First-principles data

* ordered Hf1.5Zr0.5TiNi (I4mm): MS1 average DOS within approximately ±0.4 eV of the Fermi level 1.055 states/eV per atom
* titanium nitride (TiN) (Pm-3m): TM average DOS within approximately ±0.4 eV of the Fermi level 0.812 states/eV per atom
* Zr2Hf4CN5 (C2/m), As-for-N substitution (As_N) (site 2 of 3), substituted fraction x = 1/15: HSE06 average DOS within approximately ±0.4 eV of the Fermi level 0.236 states/eV per atom
* La2Pd3ZnSn4 (C222): HSE06 average DOS within approximately ±0.4 eV of the Fermi level 0.351 states/eV per atom